{"formula": "monoclinic hafnia", "case": "Sc substitutional on Hf adjacent to an O-site vacancy, charge 0, spin 1/2, on the O site with 3 Hf at a mean 2.08 Å, about C1 symmetry, nucleus: Hf with 6 O at 2.03 to 2.22 Å, with the most spin", "xc": "r2SCAN on HSE06 geometries", "remark": "hardly checked against measurements for such a metal; the orbital term is left out, and may be large; the isotropic part lacks core polarization", "isotropic ¹⁷⁷Hf hyperfine coupling a [MHz]": 179, "axial ¹⁷⁷Hf hyperfine coupling b (A∥ = a + 2b) [MHz]": 12.8}